ScOI (scandium oxyiodide) in Pmmn
functional: DFT-HSE06
net spin moment: 0.00 Bohr magnetons per atom

BaNiO3 (barium nickelate) in R-3m
functional: DFT-r2SCAN
net spin moment: 0.00 Bohr magnetons per atom

Ni2Al5Ge in P21/m
functional: DFT-r2SCAN
net spin moment: 0.00 Bohr magnetons per atom

La4BiAs3 in I4/mmm
functional: r2SCAN+rVV10
net spin moment: 0.00 Bohr magnetons per atom

NiFe4Te4 in Pmm2
functional: DFT-r2SCAN
net spin moment: 0.00 Bohr magnetons per atom

Sc2TaW5Re in I4mm
functional: DFT-r2SCAN
net spin moment: 0.00 Bohr magnetons per atom

alpha-NaFeO2-type SrHfN2 in R-3m
functional: DFT-r2SCAN
net spin moment: 0.00 Bohr magnetons per atom

Cu2PdPtO4 in Pnnm
functional: DFT-r2SCAN
net spin moment: 0.00 Bohr magnetons per atom

Ba5Zn3 in I4/mcm
functional: DFT-PBEsol
net spin moment: 0.00 Bohr magnetons per atom

LaPdGe in I41md
functional: DFT-r2SCAN
net spin moment: 0.00 Bohr magnetons per atom

Hf8Ge15RuO48 in P1
functional: DFT-r2SCAN
net spin moment: 0.00 Bohr magnetons per atom

ZrSnO4 in P21212
functional: DFT-PBEsol
net spin moment: 0.00 Bohr magnetons per atom

PrBO3 in Pnma
functional: DFT-r2SCAN
remark: 4f moments left out
net spin moment: 0.00 Bohr magnetons per atom

V5Al17 in I4/mmm
functional: DFT-r2SCAN
net spin moment: 0.00 Bohr magnetons per atom

LaMnSbO6 in P312
functional: r2SCAN+U
net spin moment: 0.00 Bohr magnetons per atom

Ti10Nb2Mo4N15 in I4/mmm
functional: DFT-r2SCAN
net spin moment: 0.00 Bohr magnetons per atom

HgCd2Se3 in Cc
functional: r2SCAN+rVV10
net spin moment: 0.00 Bohr magnetons per atom

holmium aluminate perovskite
functional: DFT-r2SCAN
remark: 4f moments left out
net spin moment: 0.00 Bohr magnetons per atom

KAu3Te4 in Pm-3n
functional: DFT-r2SCAN
net spin moment: 0.00 Bohr magnetons per atom

TlRh2O4 in Pnma
functional: DFT-r2SCAN
net spin moment: 0.00 Bohr magnetons per atom

GeSi7 in R-3m
functional: DFT-HSE06
net spin moment: 0.00 Bohr magnetons per atom

K2SnF4 in Cc
functional: DFT-r2SCAN
net spin moment: 0.00 Bohr magnetons per atom

CaAuGa in Pnma
functional: DFT-r2SCAN
net spin moment: 0.00 Bohr magnetons per atom

CuZn10GaS12 in P3
functional: r2SCANh
net spin moment: 0.00 Bohr magnetons per atom